Simulation summary

RuRhPtAl3 (Amm2) was studied in DFT (r2SCAN), where its a-axis lattice constant equals 3.084 Å, its b equals 4.178 Å, its c-axis lattice parameter equals 12.56 Å, its crystal density equals 9.847 g/cc, its ⟨d_NN⟩ equals 2.575 Å and its shortest Rh–X distance (X in the first shell) equals 2.582 Å.

Within DFT (LDA), MgLu₂HfO₆ (R3) (remark: doubtful) is found to have a directional harmonic mean hole mass ⟨1/m_h*⟩⁻¹ of 1.302 m0.

Within DFT (r2SCAN), Ag₂PbSnCl₆ (R3) is found to have a calculated band-gap energy of 3.3 eV.

Sn2Pb2SeTe3 (R3m) was studied in r²SCAN+rVV10, where its crystal density equals 7.312 g/cc, its ⟨d_NN⟩ equals 3.124 Å, its a-axis lattice constant equals 4.471 Å, its c-axis lattice parameter equals 43.82 Å and its mean Pb-site bond distance (CN = 6) equals 3.198 Å.

Zn2SnTeSe3 (Cm) was studied in PET-MAD-S 1.6 (machine-learned potential), where its V/N equals 27 Å³/atom.

MgCd₂As₂ (P3̄m1) was studied in MACE-MPA-0 (machine-learned potential), where its G_Hill equals 10.37 GPa, its Young's modulus (Voigt–Reuss–Hill average) equals 28.97 GPa, its stiffness matrix element C11 equals 73.29 GPa, its stiffness matrix element C12 equals 47.38 GPa, its stiffness matrix element C13 equals 26.88 GPa and its stiffness matrix element C33 equals 75.04 GPa.

ReGa (P2₁3) was studied in r²SCAN+SOC, where its enthalpy of formation equals 0.2 eV/atom.

Ca₂GdO₃ (P3̄m1) was studied in hybrid DFT (HSE06) (remark: not the ground state), where its DOS within ~0.2 eV of E_F equals 0.141 states/eV per atom, its spin polarization around the Fermi energy equals -0.13 % and its largest local magnetic moment (spin contribution) equals 7.066 μB.

Within MACE-MPA-0 (machine-learned potential), hexagonal close-packed ruthenium metal (uniaxial strain ∥ [0001]: +1.5%) is found to have a lowest zone-centre optic mode frequency (negative when imaginary) of 172.6 cm-1.

SrAl₂Te₄ (Cccm) was studied in DFT-PBEsol, where its low-frequency dielectric constant equals 12.

Within DFT-PBEsol, PdPtNiSi3 (R3m) is found to have a stiffness matrix element C33 of 234.6 GPa, a stiffness matrix element C44 of 63.59 GPa, a Poisson's ratio from the Hill-averaged bulk and shear moduli of 0.394, a polycrystalline longitudinal sound velocity of 4.909 km/s, a transverse sound velocity v_t of the polycrystalline aggregate of 2.055 km/s and a Θ_D (elastic) of 283.1 K.

Within hybrid DFT (HSE06), scandium dioxide (ScO₂) (C2/m) (+3% [100] uniaxial strain, lateral dimensions fixed) is found to have a calculated direct band gap of 5.337 eV, an E_strain of 10.32 meV per atom and a stress along the uniaxial loading direction (positive for tension) of 10.23 GPa.